Computed values

## amorphous Al2O3 with 7.2 F per nm², Cl atom (bonded to Cl, and to Al of the surface) of intact adsorbed Cl2, coverage 0.90 per nm²
r2SCAN+rVV10 results
remark: one small patch, and a learned potential made the glass; the surface is metastable, as it has a lower form
d_Cl-Cl: 2.01 Å
Cl–Al(surf) bond length: 2.63 Å
vertical distance above the highest heavy atom of the adsorbate-free surface: 0.6 Å

## non-crystalline HfO2 carrying 6.7 fluorine atoms per nm² of surface, Cl atom (bonded to Cl, and to Hf of the surface) of intact adsorbed Cl2, areal coverage of 0.84 per square nanometer
r2SCAN+rVV10 results
remark: one small patch, and a learned potential made the glass; the surface is metastable, as it has a lower form
d_Cl-Cl: 2.02 Å
Cl–Hf(surf) bond length: 3.07 Å
vertical distance above the highest heavy atom of the adsorbate-free surface: -1.4 Å